DFT results

According to GGA-PBEsol, Sr2PtAl (space group No. 38) has a lowest q = 0 optical phonon frequency ν_opt (minus sign if imaginary) of 59.97 1/cm, an electron-phonon mass enhancement parameter λ of 0.275 and an electronic mean free path at room temperature of 8.151 nm.
At the HSE level, Ga2Se2Te (space group R-3m) (+0.5% biaxial strain in the (0001) plane) shows a calculated bandgap energy of 0.0 eV.
According to r²SCAN, InAl2N3 (space group No. 119) (+1.5% strain applied along the [110] axis) has a calculated bandgap energy of 2.2 eV.
At the GGA-PBEsol level, LaAu2Zn2 (space group I4/mmm) (+1.5% uniaxial strain along [001]) shows a calculated bandgap energy of 0.0 eV.